Q: What does PBEsol give for the point defect N$_\text{O}$ in Bi1 La3 O1 [R-3m, no. 166] (1-in-9 replacement)?
A: The energy of substitution is 2.6 eV.

Task: estimate the PBEsol result for a (100) slab of As1 Li2 S4 Tl1 [I-42m, no. 121] (t$_{film}$ = 6.6 Å).
Answer: EA 4.2 eV